Task: estimate the GFN1-xTB (tight binding) result for NbSeS in R3m (1 + 1 superlattice) (remark: doubtful: it relaxed to a cell whose proportions differ from the given one's by over 8%).
Answer: cell volume per atom 16.4 Å³/atom

Task: estimate the PET-MAD-S 1.6 (machine-learned potential) result for orthorhombic Mg3S2Te2Zn in Pmm2, No. 25.
Answer: cell volume per atom 26.7 Å³/atom